Simulation summary

With HISS, we obtain for Ti2CoAl5 (C2/m) a Debye temperature from elastic constants of 595.4 K.
With r2SCAN, we obtain for Zr2PbP (P63/mmc) (biaxial ε∥ = -0.5%, (10-10) plane) (remark: doubtful: the average over energy may be far from the value at the Fermi level itself, and can even change the other way) an electronic density of states near the Fermi level (within about 0.2 eV) of 0.725 states/eV per atom.
With r2SCAN, we obtain for InGaO3 (P61) (remark: doubtful) a hole conductivity effective mass (directional harmonic mean) of 6.393 mₑ.
With LDA, we obtain for Ba2Ga2O5 (Imma) (remark: doubtful) a hole conductivity effective mass (directional harmonic mean) of 1.871 mₑ.
With r2SCAN, we obtain for Zr3Pd5 (P4/mmm) (+0.75% uniaxial strain along [110]) a cell volume per atom of 17.7 Å³ per atom.
With r2SCAN-L, we obtain for Mg3Nb2S8 (C2/m) (remark: doubtful: it includes the strain energy of another functional's geometry) a heat of formation of -1.19 eV per atom.
With LAK, we obtain for Ga3Se2 (R-3m) an electronic density of states near the Fermi level (within about 0.2 eV) of 0.239 states/eV per atom.
Calculations on Ta6MoW4Rh (Imm2) with HSE06 yield a cell volume per atom of 16.5 Å³ per atom.
With r2SCAN, we obtain for ordered Al0.625Ga0.375N (C222) (-1.5% axial strain in the [100] direction) a strain energy Es of 3.327 meV atom⁻¹ and a longitudinal stress in uniaxial tension (+) or compression (−) of -8.065 GPa.
Calculations on MnTiVO4 (Cm) (biaxial ε∥ = -0.8%, (010) plane) with r2SCAN (remark: doubtful: the average over energy may be far from the value at the Fermi level itself, and can even change the other way) yield an electronic density of states near the Fermi level (within about 0.2 eV) of 0.196 states/eV per atom.
With PBEsol, we obtain for LiScPdNi (F-43m) (in the unit cell of MgScPdNi) (remark: doubtful: differences from other cells or methods may come from unequal k-meshes, smearings or other settings) an elastic stiffness constant C11 of 58.20 GPa, an elastic stiffness constant C12 of 76.24 GPa and an elastic stiffness constant C44 of 36.38 GPa.
With HSE06, we obtain for MoNi5 (P-62m) (at 20 GPa) a calculated energy gap of 0.00 eV.